G₀W₀@r2SCAN (with r2SCAN's spin-orbit coupling added) run on tetragonal Pb3Cd4Te5F4 [P-4m2] finished: calculated least direct gap by G0W0 with spin-orbit coupling = 1.93 eV, calculated excess of the least direct gap over the band gap by G0W0 with spin-orbit coupling = 0.08 eV
G₀W₀@r2SCAN (with r2SCAN's spin-orbit coupling added) run on Y2O2(O2) [P21/c] finished: calculated least direct gap by G0W0 with spin-orbit coupling = 6.56 eV, calculated excess of the least direct gap over the band gap by G0W0 with spin-orbit coupling = 0.16 eV
G₀W₀@r2SCAN (with r2SCAN's spin-orbit coupling added) run on trigonal Zn4Sb2O9 [P-3c1] finished: calculated least direct gap by G0W0 with spin-orbit coupling = 3.74 eV, calculated excess of the least direct gap over the band gap by G0W0 with spin-orbit coupling = 0.30 eV
G₀W₀@r2SCAN (with r2SCAN's spin-orbit coupling added) run on tetragonal Rb2K2Ge9 [I4mm] finished: calculated least direct gap by G0W0 with spin-orbit coupling = 2.16 eV, calculated excess of the least direct gap over the band gap by G0W0 with spin-orbit coupling = 0.23 eV
G₀W₀@r2SCAN run on coesite (SiO2) [C2/c] finished: calculated least direct gap by G0W0 with spin-orbit coupling = 9.75 eV, calculated excess of the least direct gap over the band gap by G0W0 with spin-orbit coupling = 0.21 eV
G₀W₀@r2SCAN run on Mg(BF4)2 [P4/nnc] finished: calculated least direct gap by G0W0 with spin-orbit coupling = 13.71 eV, calculated excess of the least direct gap over the band gap by G0W0 with spin-orbit coupling = 0.00 eV